Computed values

rock-salt tantalum(IV) carbide(110) surface (space group No. 225), 9.5 Å film by optB88-vdW -> work function 4.4 eV [lab value: TaC (Fm-3m): work function 3.8 eV]
LaCu2Ge2(100) surface (space group No. 139), 6.3 Å film by PET-MAD-S 1.6 (machine-learned potential) -> surface energy 1.4 J/m2
W2Mo(001) surface (space group No. 139), 4.7 Å film by DFT (PBE) -> surface energy 4.4 J/m2
NaMgAs (space group No. 129), selenium dopant on an arsenic site (SeAs), 1 in 8 by rSCAN (remark: doubtful: it includes the strain energy of another functional's geometry) -> substitution energy 0.2 eV
cubic lutetium sesquioxide by DFT (PBEsol) (remark: doubtful) -> calculated widest gap near the Fermi level 3.514 eV, calculated gap between filled and empty levels 3.514 eV [lab value: band gap 5.8 eV (cubic)]
silicon(IV) oxide (SiO2) (space group No. 5), neutral silicon vacancy (VSi) (site 1 of 2), 36-atom cell by DFT (PBEsol) -> mean outward shift of the defect site's first shell of neighbours -0.162 Å, largest shift of a host atom 0.942 Å
RuCuAl2 (space group P4/mmm) by PET-OMAD-S (machine-learned potential) (remark: without LO-TO splitting) -> highest zone-center phonon 407 cm-1
Mg3Sn (space group P63/mmc), (0001) surface, 7.7 Å film by r²SCAN+SOC -> calculated band gap 0.0 eV